Simulation summary

## Fm-3m HfO2(111) on C2/c LuNbO4(22-1)
r2SCAN+rVV10 with HSE06 band edges results
valence offset (film less substrate): 0.55 eV
conduction offset (film less substrate): 0.78 eV

## tetragonal CuAlSe2(101) on a tetragonal AgAlS2(101) substrate
r2SCAN+rVV10 with HSE06 band edges results
remark: not checked against measurements
valence offset (film less substrate): 1.03 eV
conduction offset (film less substrate): 0.14 eV